[r²SCAN] rhombohedral CuAu2Zn4 (space group R-3m): mean Bader basin volume (Cu) = 12.7 Å³, mean Bader basin volume (Au) = 22.3 Å³, mean Bader basin volume (Zn) = 13.3 Å³